Computed values

compound & case & theory & remark & energy of the transition state less that on the clean surface, both relative to the gas [eV] \\
\hline
the reaction NH3* → NH2* + H* on Ru(10-15) precovered with 1.2 dmpd per nm² & 1.69 nm² cell, dmpd: 2,4-dimethylpentadienyl & rev-vdW-DF2 & this method missed its lab check on clean surfaces' barriers; the clean surface's cell may differ in width & 0.19 \\
dissociation of adsorbed CH3CH2I into adsorbed C2H5 and I on C6H6-precovered Mo(110) (1.7 C6H6 per nm²) & 1.75 nm² surface supercell & RPBE//rev-vdW-DF2 & the clean surface's cell may differ in width; further bonds break past the saddle & 0.15 \\